| formula | case | method | remark | result |
|---|---|---|---|---|
| tetragonal P4mm PbTiO₃(001) ferroelectric capacitor with Fe(001) electrodes under short-circuit boundary conditions | slab of 17 cation planes, TiO₂-terminated, bcc Fe strained to fit the film, sharp single-domain model, planes indexed from the interface at the tail of P | r2SCAN+rVV10 | not checked against measurements | out-of-plane polar cation–anion displacement δ_z in cation plane 7 0.31 Å; out-of-plane polar cation–anion displacement δ_z in cation plane 8 0.42 Å; out-of-plane polar cation–anion displacement δ_z in cation plane 9 0.31 Å; out-of-plane polar cation–anion displacement δ_z in cation plane 10 0.41 Å; out-of-plane polar cation–anion displacement δ_z in cation plane 11 0.31 Å; out-of-plane polar cation–anion displacement δ_z in cation plane 12 0.40 Å |
| amorphous indium gallium oxide with an atomic In:Ga ratio of 2:1 | O atom (bonded to 2 In and 1 Ga; 3.05 Å from the defect) at an O vacancy (charge 0; the missing O was bonded to 2 In and 1 Ga; nearest metals In at 1.7 Å, Ga at 1.9 Å, In at 2.4 Å, In at 3.4 Å and In at 3.4 Å) | r²SCAN | such values missed their lab check; a learned potential made the glass; it may ionize in a larger cell | C_Q(¹⁷O) 3.83 MHz; quadrupolar asymmetry 0.71 |